The neutral Vac(Sn) defect (next to 4 S and 2 Se) in VSn3S6Se2 (space group Cm, monoclinic) (24-atom cell, chemical potentials of the pure elements) was studied in r²SCAN+D3(BJ)-ATM (remark: doubtful: it includes the strain energy of another functional's geometry), where its energy of formation equals 3.6 eV.
Within PET-OMat-S (machine-learned potential), a neutral Zr vacancy in Zr2Ir2CoNiAl2 (space group P-4m2) (32-atom cell, from the pure elements) is found to have an energy of formation of 2.9 eV.
Within PBEsol, the neutral V(Sn) defect (site 5 of 6) in Si7GeSn6 (space group Imm2, orthorhombic) (28-atom cell, chemical potentials of the pure elements) (remark: doubtful: a reported test of magnetic order or of stability may not show what is said of it) is found to have an energy of formation of 1.3 eV.
A neutral Br vacancy (6-fold site) in Tl5Br3I2 (space group C2/m) (30-atom cell, from the pure elements) was studied in HSE06 (remark: doubtful: it includes the strain energy of another functional's geometry), where its energy of formation equals 3.0 eV.
Within LDA, the neutral V(Cu) defect (8-fold site) in MgCu5 (space group P6/mmm, hexagonal) (Cu-rich case, periodic cell with 36 atoms) (remark: doubtful: it includes the strain energy of another functional's geometry) is found to have an energy of formation of 1.2 eV.
The neutral V(Au) defect (site 2 of 3) in MnAu7 (space group I4/mmm, tetragonal) (Au-rich case, periodic cell with 32 atoms) was studied in r²SCAN (remark: doubtful: it includes the strain energy of another functional's geometry), where its energy of formation equals 0.3 eV.
A neutral H interstitial in Cu7Al (space group Fm-3m) (32-atom cell, Al-rich) was studied in PET-OMAD-S (machine-learned potential), where its energy of formation equals 0.3 eV.
A neutral Y vacancy in Y3Rh3In2 (space group P63/mcm) (32-atom cell, from the pure elements) was studied in HSE06 (remark: doubtful: it includes the strain energy of another functional's geometry), where its energy of formation equals 3.5 eV.
Within vdW-DF, a neutral S vacancy (site 7 of 8) in Nb3WS8 (space group Cm) (36-atom cell, from the pure elements) (remark: doubtful: it includes the strain energy of another functional's geometry) is found to have an energy of formation of 2.5 eV.
A neutral H interstitial in Cu14ZnIn (space group P4/mmm) (32-atom cell, from the pure elements) was studied in HSE06 (remark: doubtful: it includes the strain energy of another functional's geometry), where its energy of formation equals 0.3 eV.
Within r²SCAN+SOC, the neutral V(La) defect (9-fold site) in La8SiSb5 (space group I-4, tetragonal) (28-atom cell, chemical potentials of the pure elements) (remark: doubtful: it includes the strain energy of another functional's geometry) is found to have an energy of formation of 1.6 eV.
The neutral Vac(O) defect (site 4 of 4) in Na2SVO4F3 (space group P-1, triclinic) (44-atom cell, chemical potentials of the pure elements) was studied in PBEsol, where its energy of formation equals 2.7 eV.
The neutral V(N) defect (site 2 of 3) in Ti6N5 (space group C2/m, monoclinic) (N-rich case, periodic cell with 33 atoms) was studied in LDA (remark: doubtful: it includes the strain energy of another functional's geometry), where its energy of formation equals 4.9 eV.
The neutral Mg(Co) defect in MgCoNi2C (space group P4/mmm, tetragonal) (30-atom cell, chemical potentials of the pure elements) was studied in r²SCAN, where its energy of formation equals 1.1 eV.
The neutral V(Cu) defect in CuTiZrS4 (space group Imma, orthorhombic) (28-atom cell, chemical potentials of the pure elements) was studied in HSE06 (remark: doubtful: it includes the strain energy of another functional's geometry), where its energy of formation equals 0.2 eV.
The neutral V(In) defect (site 3 of 8) in In8P5As3 (space group P3m1, trigonal) (48-atom cell, chemical potentials of the pure elements) was studied in r²SCAN, where its energy of formation equals 3.9 eV.